Simulation summary

a substrate-free Hf0.5Zr0.5O2 film 8 cation layers thick, cut parallel to the (110) plane of the monoclinic P21/c crystal (Hf and Zr in alternate planes, at +1.5% biaxial strain, bare) was studied in r2SCAN+rVV10 (remark: not checked against measurements), where its d_7,8 (cation layers numbered from the higher-E_vac surface) equals 1.223 Å.
a polar o-phase (Pca21) HfO2 (101) film with 8 layers of metal ions and vacuum on both sides (polar axis c, with 2 H2O taken up on each face and 1 × (H⁺ taken off on the positive face and H⁺ added on the negative face) per 36 Å² cell) was studied in r2SCAN+rVV10 (remark: not checked against measurements), where its cation-plane spacing d(7–8), numbered inwards from the face at the positive end of the polarisation equals 1.767 Å.